Calculated properties

Task: estimate the r²SCAN+rVV10//rev-vdW-DF2 result for Ni(cyclo[CCHCHCHCH])Cp adsorbed on Si-terminated NiSi2(111) (remark: the same calculation in rev-vdW-DF2 missed its lab check).
Answer: formation energy (against Ni(s), CH4(g) and H2(g)) 12.36 eV

Q: What does transition-state theory on rev-vdW-DF2//r²SCAN+rVV10 give for tetrakis(dimethylamido)hafnium adsorbed on a full inhibitor layer of acetic acid (bound by AcOH + OH* → C2H3O2* + H2O; 3.4 per nm²) on amorphous WO3 with 4.1 OH per nm² (a model of tungsten's native oxide) (1.46 nm² cell, gas at 10 Pa) (remark: not checked against measurements; may be too low, as electrons probably enter the slab's coarsely sampled conduction band; one patch of a glass that a learned potential made; with estimated vibrations)?
A: The log10 of the equilibrium fractional coverage by the intact molecule, ignoring reactions (250 °C) is -8.3.

Q: What does ωB97X-D3(BJ) give for gaseous Mo(NtBu)Cl2⁺ (doublet, cation of: (tert-butylimido)dichloromolybdenum)?
A: The zero-point energy is 3.543 eV.

Q: What does r²SCAN+rVV10 + spin-orbit coupling give for Mo_Zr defect in a free-standing 1T-ZrS$_{2}$ monolayer (remark: such values missed their lab check)?
A: The transition level above valence band (0/-1) is 0.78 eV, the transition level below conduction band (0/-1) is 0.71 eV and the transition level relative to the vacuum level (0/-1) is -5.98 eV.

Task: estimate the r²SCAN+rVV10 result for the etch step (*Si)2(*SiH)SiH + H2O(g) → (*Si)2SiH(OH) + *SiH2 (H2O breaking the Si-Si dimer bond) on Si(100)-(2×1), with one H on each dimer atom (1.18 nm² cell) (remark: not checked against measurements).
Answer: adsorption energy before reaction (negative if bound) -0.25 eV, reaction energy (from the separated reactants to the product) -0.78 eV and reaction energy (from the separated reactants to the product, at the best site found) -0.84 eV

Task: estimate the r2SCAN result for one impact of a neutral 25 eV Ar atom on bare (100) face of Si$_{0.5}$Ge$_{0.5}$ reconstructed into a p(2×2) pattern of tilted dimers (incident along the normal, on a line that passes 0.80 Å from Ge at the top and 1.81 Å from Ge 1.5 Å below the top, slab at 0 K, at the moment of the greatest force on the projectile) (remark: not checked against measurements; one trajectory, not a mean).
Answer: potential energy (relative to the slab at rest and the projectile far away) 11.71 eV

Q: What does rev-vdW-DF2 give for Si-terminated CoSi$_{2}$(111) slab with adsorbed cyclo[C(CH$_{2}$CH$_{3}$)(SiI)CHCHCHCH]?
A: The net Bader charge on the adsorbate is -0.95 e, the work function change on adsorption (one adsorbate per 1.12 nm²) is -0.54 eV and the highest harmonic wavenumber of the adsorbate is 3097 cm-1.

Q: What does scalar-relativistic r²SCAN give for an isolated pair of neutral Te and Hg atoms (lowest electronic state found, positive if the Hg end is positive)?
A: The dipole moment (0.9 Å apart) is -1.48 D, the dipole moment (1 Å apart) is -2.00 D, the dipole moment (1.1 Å apart) is -1.22 D, the dipole moment (1.2 Å apart) is -0.26 D, the dipole moment (1.3 Å apart) is 0.49 D and the dipole moment (1.4 Å apart) is 1.04 D.